Relaxed structures from a DFT study of Zn on Al's site next to Zn on Al's site in Al2O3 (R-3c)

They can include metastable forms, forms that only their symmetry keeps from distorting, and reference structures, such as a clean host or a free molecule. Many lattices were held, and may come from another functional. Learned potentials proposed many of the starting structures, and made any amorphous part.

A supercell with the defect (74 Al, 114 O and 2 Zn atoms, charge -1, net moment 1 μB), relaxed in HSE06:
190
Lattice="4.7596 10.9917 -4.3321 7.1393 -9.6178 -4.3321 -11.8989 -1.374 -4.3321" pbc="T T T"
Al -0.003 -0.002 -11.075
Al -0.005 -2.744 -10.584
Al -2.378 1.368 -10.594
Al 2.375 1.374 -10.591
O -0.917 -4.137 -9.77
O -3.105 -2.856 -9.752
O -0.724 -1.254 -9.763
O -3.309 0 -9.766
O 1.463 -0.001 -9.754
O -0.715 1.278 -9.781
O -3.106 2.861 -9.759
O 1.653 2.86 -9.752
O -0.922 4.126 -9.756
O -3.109 -5.381 -9.747
O 1.652 -2.861 -9.749
O 4.029 -1.265 -9.747
O 6.212 -0.001 -9.745
O 4.023 1.26 -9.742
O -3.113 5.379 -9.748
Al -4.754 -5.488 -8.896
Al -0.001 -5.492 -8.906
Al -2.373 -1.363 -8.85
Al 2.378 -1.375 -8.901
Al 7.14 -1.375 -8.902
Al -4.755 2.749 -8.912
Al 4.749 2.748 -8.898
Al 0 2.75 -8.915
Al -2.391 6.865 -8.903
Al -4.761 -8.238 -8.424
Al -2.376 -4.118 -8.431
Al 2.384 -4.125 -8.424
Al -4.763 0.013 -8.435
Al 0.004 0.009 -8.434
Al 4.761 0.002 -8.421
Al 9.526 -0.002 -8.427
Al -2.38 4.124 -8.43
Al 2.377 4.117 -8.424
Al -4.765 8.243 -8.422
O -1.597 -2.672 -7.654
O -1.645 -0.046 -7.666
O -3.84 -9.618 -7.59
O -6.413 -8.355 -7.592
O -1.663 -8.355 -7.581
O -4.03 -6.757 -7.577
O 0.707 -6.751 -7.577
O -6.216 -5.495 -7.582
O -1.464 -5.498 -7.583
O 3.302 -5.502 -7.586
O -4.031 -4.235 -7.581
O 0.735 -4.238 -7.583
O 5.49 -4.2 -7.583
O -6.411 -2.633 -7.578
O 3.116 -2.636 -7.586
O 7.871 -2.633 -7.581
O -3.896 -1.376 -7.634
O 0.937 -1.369 -7.589
O 5.686 -1.367 -7.582
O 10.442 -1.377 -7.582
O -6.416 -0.103 -7.586
O 3.118 -0.114 -7.58
O 7.871 -0.111 -7.591
O -4.036 1.501 -7.603
O 0.756 1.494 -7.611
O 5.488 1.487 -7.581
O 10.249 1.488 -7.593
O -6.225 2.75 -7.584
O 3.305 2.748 -7.581
O 8.062 2.747 -7.589
O -1.444 2.765 -7.606
O -4.041 4.023 -7.602
O 0.734 4.012 -7.582
O 5.485 4.014 -7.576
O -6.41 5.607 -7.585
O -1.657 5.604 -7.576
O 3.109 5.597 -7.578
O -3.839 6.87 -7.579
O 0.914 6.852 -7.553
O -6.409 8.129 -7.58
O -1.657 8.126 -7.575
O -4.041 9.726 -7.578
Al -7.136 -6.872 -6.743
Al -2.385 -6.866 -6.736
Al 2.358 -6.858 -6.732
Al -4.747 -2.737 -6.731
Al -0.002 -2.739 -6.744
Al 4.764 -2.737 -6.738
Al 9.521 -2.743 -6.737
Al -7.147 1.375 -6.738
Al -2.352 1.387 -6.749
Al 2.385 1.369 -6.741
Al 7.144 1.372 -6.742
Al -4.762 5.495 -6.739
Al -0.005 5.486 -6.73
Al 4.76 5.497 -6.738
Al -2.396 9.607 -6.734
Al -4.763 -5.486 -6.253
Al -0.009 -5.488 -6.26
Al 4.775 -5.486 -6.254
Al -7.138 -1.37 -6.26
Al 2.381 -1.381 -6.253
Al 7.149 -1.368 -6.252
Al -4.772 2.744 -6.276
Al 0.012 2.741 -6.272
Al -9.52 2.756 -6.259
Al 4.761 2.75 -6.257
Al -2.379 6.865 -6.255
Al 2.375 6.862 -6.257
Al 7.14 6.867 -6.259
Al 2.365 -9.612 -6.242
Zn -2.351 -1.402 -6.146
O -3.23 0.212 -5.453
O -0.87 1.343 -5.505
O -3.112 2.692 -5.499
O 4.033 -9.73 -5.426
O 1.632 -8.133 -5.388
O 6.412 -8.135 -5.431
O -0.925 -6.869 -5.414
O 3.837 -6.873 -5.426
O -3.112 -5.62 -5.409
O 1.649 -5.612 -5.415
O 6.422 -5.597 -5.394
O -5.527 -4.025 -5.415
O -0.73 -4.014 -5.416
O 4.044 -4.012 -5.413
O -3.387 -2.852 -5.373
O 1.502 -2.779 -5.424
O -8.063 -2.745 -5.411
O 6.223 -2.74 -5.41
O -10.247 -1.487 -5.409
O -5.499 -1.478 -5.409
O -0.576 -1.509 -5.385
O 4.037 -1.486 -5.414
O -7.882 0.112 -5.419
O 1.678 0.117 -5.414
O 6.399 0.118 -5.434
O -10.439 1.376 -5.417
O -5.716 1.386 -5.415
O 3.845 1.379 -5.415
O -7.881 2.641 -5.414
O 1.66 2.64 -5.42
O 6.408 2.643 -5.423
O -5.492 4.232 -5.421
O -0.72 4.234 -5.419
O 4.03 4.233 -5.414
O -3.302 5.495 -5.415
O 1.46 5.493 -5.406
O 6.216 5.494 -5.419
O -0.73 6.758 -5.411
O 4.031 6.754 -5.416
O 6.419 8.347 -5.404
O 1.65 8.352 -5.417
O 3.842 9.601 -5.397
Al 4.763 -8.245 -4.582
Al -2.379 -4.137 -4.565
Al 2.395 -4.131 -4.574
Al -9.527 -0.004 -4.573
Al 0.007 0.013 -4.583
Al 4.764 0.002 -4.573
Al -2.372 4.115 -4.571
Al 2.381 4.121 -4.571
Al 4.764 8.237 -4.567
Al -4.831 0.015 -4.528
Al 2.375 -6.877 -4.092
Al -4.765 -2.769 -4.086
Al 0.027 -2.737 -4.091
Al 4.768 -2.745 -4.088
Al -7.163 1.383 -4.09
Al 2.385 1.371 -4.096
Al 0 5.498 -4.086
Al 4.758 5.496 -4.093
Zn -2.384 1.392 -3.963
O 3.111 -5.391 -3.255
O -1.649 -2.879 -3.252
O -4.039 -1.262 -3.254
O 0.732 1.266 -3.257
O 3.107 2.861 -3.251
O 3.11 5.386 -3.251
O 0.93 -4.126 -3.247
O 3.124 -2.869 -3.24
O 0.781 -1.279 -3.226
O -1.384 -0.112 -3.237
O -6.272 -0.016 -3.248
O 3.31 0.002 -3.247
O -4.181 1.248 -3.211
O -1.597 2.976 -3.217
O 0.934 4.13 -3.243
Al -2.381 -1.394 -2.412
Al 2.4 -1.379 -2.4
Al 0.019 2.751 -2.4
Al 0.007 -0.028 -1.935
